When the splitting of adsorbed O2 into 2 adsorbed oxygen atoms on the ruthenium (0001) surface carrying 1.3 cyclopentadienyl groups per square nanometer (slab area 1.59 × 10⁻¹⁴ cm² per cell) is calculated with r2SCAN+rVV10//rev-vdW-DF2 (remark: the same calculation in rev-vdW-DF2 missed its lab check on clean surfaces' barriers; any barrier to entering the layer is left out), the energy of the transition state relative to the gas-phase reactant is -2.30 eV.

We ran RPBE//rev-vdW-DF2 on the reaction NH3* → NH2* + H* on Mo(110) precovered with 2.3 (Cp) per nm² (1.75 nm² cell) (remark: any barrier to entering the layer is left out) and found that its energy of the transition state relative to the gas-phase reactant is 0.63 eV.